- InGaZnO4 (space group #10), Si_Ga-N_O, Ga and Zn ordered in rows, charge +2, C1 symmetry, atom: the defect's Si, with 4 O and 1 N as neighbours: r2SCAN on-site force constant (stiffest axis, with all other atoms held) 44.6 eV/Å², on-site force constant (middle axis, with all other atoms held) 42.7 eV/Å², on-site force constant (softest axis, with all other atoms held) 22.2 eV/Å²
- GaN, V_Ga-O_N, charge -2, Cs symmetry, atom: the defect's O, with 3 Ga as neighbours: r2SCAN on-site force constant (stiffest axis, with all other atoms held) 20.1 eV/Å², on-site force constant (middle axis, with all other atoms held) 18.8 eV/Å², on-site force constant (softest axis, with all other atoms held) 5.71 eV/Å²
- h-BN (space group #194), H_i-N_B, at the measured lattice, charge +1, C3v symmetry, atom: the defect's H, with 1 N as neighbours: r2SCAN on-site force constant (stiffest axis, with all other atoms held) 28.8 eV/Å², on-site force constant (middle axis, with all other atoms held) 7.97 eV/Å², on-site force constant (softest axis, with all other atoms held) 7.96 eV/Å², harmonic zero-point energy with H less that with D 101 meV
- 4H-SiC (space group #186), H_i-V_C, 4H polytype, charge +1, Cs symmetry, atom: the defect's H, with 2 Si as neighbours: r2SCAN (remark: may depend on the cell's size and k-points) on-site force constant (stiffest axis, with all other atoms held) 9.35 eV/Å², on-site force constant (middle axis, with all other atoms held) 2.98 eV/Å², on-site force constant (softest axis, with all other atoms held) 2.90 eV/Å², harmonic zero-point energy with H less that with D 60 meV